Calculated properties

compound  symmetry  functional  remark  result
Ca3FeAlHf2SiO12  I-42d  HSE06  -  calculated E_gap 4.48 eV
CaSc4Rh5  P4/mmm  r2SCAN  -  bulk modulus K 126 GPa
Na3CeF8  Pm-3m  r2SCAN  -  formation enthalpy -3.14 eV per atom
Cd2OSe  Pnma  r2SCAN  -  Cd 4d partial density of states at the Fermi level per eV per Cd atom 0.001; O 2p partial density of states at the Fermi level per eV per O atom 0.001; Se 4p partial density of states at the Fermi level per eV per Se atom 0.020
UCrC2  Pnma  r2SCAN  With all its spins parallel, the crystal lies 56 meV per spin above this order in r2SCAN, which is far less than in the model. So its spins don't follow the model, and none of these values can be relied on  Néel temperature 296 K; molecular-field ordering temperature 486 K; Weiss temperature θ_W -525 K; bandwidth of spin-wave excitations 232 meV; highest magnon speed 72 km s⁻¹
Y10Bi3Sb3  P-62m  r2SCAN+rVV10  -  net magnetization 0.16 μB/atom
Li2Tm3Ge3  Cmcm  r2SCAN  -  elastic constant C11 149 GPa; elastic constant C12 46.3 GPa; elastic constant C13 30.1 GPa; elastic constant C22 73.4 GPa; elastic constant C23 42.4 GPa; elastic constant C33 171 GPa
Zr(O2)(SO4)  Pnma  r2SCAN  -  energy spacing of the two uppermost valence bands 0.00 eV
Ca3PdSn3Bi2  P-62m  r2SCAN+rVV10  -  interband part of Im ε(ω) at a photon energy of 3 eV 13; interband part of Im ε(ω) at a photon energy of 5 eV 7.9
RhZn2  Fddd  r2SCAN  -  interband part of Im ε(ω) at a photon energy of 3 eV 11; interband part of Im ε(ω) at a photon energy of 5 eV 9.6
AgCuGe2Te4  Fmm2  HSE06  -  calculated E_gap 0.00 eV
La2ScAlO  P4/mmm  r2SCAN  -  abs(C_Q) for Sc 38.1 MHz; frequency of the uppermost Sc NQR line 8.17 MHz; principal EFG component V_zz at the Al site -0.76 ×10²¹ V/m²; aluminum electric field gradient (EFG) asymmetry parameter 0.00; abs(C_Q) for Al 2.69 MHz; frequency of the uppermost Al NQR line 0.807 MHz
C36H16F10O2  P-1  r2SCAN+rVV10  -  principal EFG component V_zz at the O site -18.3 ×10²¹ V/m²; oxygen electric field gradient (EFG) asymmetry parameter 0.33; abs(C_Q) for O 11.4 MHz; frequency of the uppermost O NQR line 3.34 MHz
C12H10Cl2N4Zn  C2/c  r2SCAN+rVV10  -  pressure coefficient of the band gap dE_g/dP -83.0 meV/GPa; calculated volumetric deformation potential of the energy gap 1.41 eV; calculated hydrostatic deformation potential of the lowest direct gap (dE/d ln V) 1.45 eV; bulk modulus (K) 17.0 GPa
Sr5ZrTi4O15  R-3m  r2SCAN  -  volumetric mass density 5.16 g cm⁻³
Mn3SnO8  R-3m  r2SCAN+SOC  -  magnetic anisotropy constant K -0.26 MJ/m³; E_MCA -0.077 meV per magnetic atom
FeAlIrO6  P-31c  HSE06  -  largest unsigned sphere-projected magnetic moment among iron sites 4.06 Bohr magnetons; largest unsigned sphere-projected magnetic moment among iridium sites 1.13 Bohr magnetons; largest unsigned sphere-projected magnetic moment among oxygen sites 0.11 Bohr magnetons
Mn2RhCu  Pmm2  r2SCAN  -  reflectivity (450 nm) 55 %; reflectivity (550 nm) 57 %; reflectivity (633 nm) 57 %; reflectivity (650 nm) 58 %
MgZnS2  Cm  r2SCAN  -  elastic constant C11 108 GPa; elastic constant C12 44.7 GPa; elastic constant C13 51.2 GPa; elastic constant C22 106 GPa; elastic constant C23 51.1 GPa; elastic constant C33 103 GPa
PdTeI2  P-1  r2SCAN+SOC  -  SOC-induced valence-band spin splitting 0.00 meV; linear spin-splitting coefficient for holes 0.00 eV Å; conduction-electron spin splitting 0.00 meV; coefficient α of the linear-in-k spin splitting in the conduction band 0.00 eV Å
Sc3AgC  Imma  r2SCAN  -  bare intraband plasma frequency ħω_p 2.21 eV; lowest bare plasma energy over all polarisations 1.77 eV; lowest plasmon frequency 13.14 eV; solar absorptance of an opaque sample 55 %; light transmittance τ_v of a 10 nm layer 26 %; width of the hyperbolic region 0.00 eV
Zr2Ta4Ga3C3  C2/c  r2SCAN  -  ρλ product along the least favorable axis 43.1 ×10⁻¹⁶ Ω m²
Cs2Y2PuS6  C2/m  r2SCAN+rVV10  -  formation enthalpy -2.08 eV per atom
La6ZrO12  R-3  r2SCAN  -  relative change in magnetic moment per unit volumetric strain, (dM/M)/(dV/V) 0.22; bulk modulus (K) 132 GPa
La3Co2Ni4  C2/m  r2SCAN  -  volume 19.4 Å³/atom
CaY2Al  P4/mmm  r2SCAN  -  optical dielectric constant (real part, 633 nm) -5.0; imaginary part of the dielectric function at 633 nm 15
La5PdGa4  P4/mmm  r2SCAN  -  elastic constant C11 86.6 GPa; elastic constant C12 46.5 GPa; elastic constant C13 45.8 GPa; elastic constant C33 78.2 GPa; elastic constant C44 20.4 GPa; elastic constant C66 39.3 GPa
orthorhombic perovskite SrOsO3  -  r2SCAN  -  ρλ product along the least favorable axis 25.7 ×10⁻¹⁶ Ω m²; current spin polarisation P -99 %
BaNiSi3  Cmcm  r2SCAN  -  bare intraband plasma frequency ħω_p 4.17 eV; lowest bare plasma energy over all polarisations 2.86 eV; lowest plasmon frequency 13.75 eV; −ε_1/ε_2 at 633 nm 0.02; solar absorptance of an opaque sample 43 %; light transmittance τ_v of a 10 nm layer 28 %
SrGeTeO6  P312  r2SCAN  -  abs(C_Q) for Ge 5.52 MHz; frequency of the uppermost Ge NQR line 0.919 MHz; principal EFG component V_zz at the Te site 2.92 ×10²¹ V/m²; tellurium electric field gradient (EFG) asymmetry parameter 0.00; principal EFG component V_zz at the O site 10.1 ×10²¹ V/m²; oxygen electric field gradient (EFG) asymmetry parameter 0.85
Rb2KAu3As2  R-3m  r2SCAN+rVV10  -  volume 28.8 Å³/atom
antiperovskite La3SnC  -  r2SCAN  -  La–C nearest-neighbor distance 2.61 Å; La–Sn nearest-neighbor distance 3.69 Å